Within r²SCAN, tetragonal intermetallic NbMn2Pt9 (#123) is found to have a N(EF) of 0.71 per eV per atom.

orthorhombic intermetallic Y4NiAu3 (#25) was studied in r²SCAN, where its N(EF) equals 0.63 per eV per atom.

Within r²SCAN, monoclinic intermetallic W2Mo5Cr (#10) is found to have a N(EF) of 0.43 per eV per atom.

Within r²SCAN, monoclinic yttrium tungsten carbide (Y2W2C3) (#12) is found to have a N(EF) of 0.21 per eV per atom.

tetragonal intermetallic BaCaAu2 (#123) was studied in r²SCAN, where its N(EF) equals 0.65 per eV per atom.

Ca2Rh3PdSn4 (P-4m2) was studied in r²SCAN, where its N(EF) equals 0.67 per eV per atom.

BaPdSnSb (Cmcm) was studied in r2SCAN+rVV10, where its N(EF) equals 0.41 per eV per atom.

Within r²SCAN, VCuZnAl (P4mm) is found to have a N(EF) of 0.28 per eV per atom.

Within r²SCAN, cubic intermetallic YScMg4 (#216) is found to have a N(EF) of 1.00 per eV per atom.

Y5Fe2Te2 (Cmcm) was studied in r2SCAN+rVV10, where its N(EF) equals 0.40 per eV per atom.

Within r²SCAN, orthorhombic intermetallic Cu2AuSn (#40) is found to have a N(EF) of 0.26 per eV per atom.

Co7Pt3 (C2/m) was studied in r²SCAN, where its N(EF) equals 0.70 per eV per atom.

monoclinic intermetallic La4IrAu2 (#12) was studied in r²SCAN, where its N(EF) equals 0.88 per eV per atom.

Within r²SCAN, cubic hafnium iridium germanide (Hf4Ir7Ge6) (#229) is found to have a N(EF) of 0.19 per eV per atom.

Within r²SCAN, Mg8Ga3Sn2 (Cmmm) is found to have a N(EF) of 0.26 per eV per atom.

orthorhombic molybdenum platinum silicide (MoPtSi) (#62) was studied in r²SCAN, where its N(EF) equals 0.41 per eV per atom.